Formula, Space group, System, Theory, Remark, Principal component of the ¹²⁵Te A tensor smallest in absolute value [MHz], "¹²⁵Te hyperfine coupling, principal component of middle absolute value [MHz]", ¹²⁵Te A_zz (principal hyperfine value of largest magnitude) [MHz]
monoclinic hafnium oxide, #14, "tellurium at the oxygen position (TeO), charge -1, spin 1/2, on the O site with 3 Hf at a mean 2.08 Å, about C1 symmetry, nucleus: Te with 4 Hf at 2.58 to 2.91 Å and 4 O at 2.68 to 2.95 Å, part of the defect, 2.58 Å from the atom with the most spin", HSE06, the isotropic part lacks core polarization; in a test radical the isotropic part was over 25% off the all-electron value, 79.3, 81.2, 95.0